Calculated properties

crystal	case	theory	remark	quadrupole coupling C_Q of ⁶⁷Zn [MHz]	field-gradient asymmetry η
a-In–Ga–Zn–O with cation ratio In:Ga:Zn = 5:1:3	Zn atom (bonded to 4 O at 1.89 to 2.00 Å), non-defective cell, melt-quench realization 1	r2SCAN	such values missed their lab check; a learned potential made the glass	21.2	0.63